We ran r²SCAN on Pd7CaTa8 (Amm2) (dopants on mutually distant sites) (remark: doubtful: the average over energy may be far from the value at the Fermi level itself, and can even change the other way) and found that its average DOS within approximately ±0.4 eV of the Fermi level is 0.755 states/eV per atom.
We ran SCAN+rVV10 on Sc2MgSi2 (P4/mbm) (remark: doubtful: it includes the strain energy of another functional's geometry) and found that its E_form is -0.7 eV atom⁻¹.
We ran PBEsol on the (110) surface of FeCrNbTa (P4mm) (slab thickness = 4.3 Å) and found that its average DOS within approximately ±0.2 eV of the Fermi level is 1.287 states/eV per atom, its spin polarization ratio near the Fermi energy is -18.61 % and its maximum local spin moment is 1.097 μB.
When a neutral nitrogen-on-carbon antisite defect in Al2Ti5CN2 (R-3m) (simulation box of 40 atoms) is calculated with HISS, the average DOS within approximately ±0.4 eV of the Fermi level is 0.329 states/eV per atom.